Calculated properties

CrMn5GaGe (Amm2); MACE-MPA-0 (machine-learned potential) (remark: doubtful: it relaxed to a cell whose proportions differ from the given one's by over 8%); bulk modulus K: 103 GPa
hexagonal AlB₅N₆ (P6̄2m, hexagonal), +3% uniaxial strain along [1-100], other dimensions held; rev-vdW-DF2; orientationally averaged effective hole mass (harmonic average): 1.058 mₑ; total energy per atom referenced to zero strain: 18.67 meV/atom; tension-positive uniaxial stress: 20.38 GPa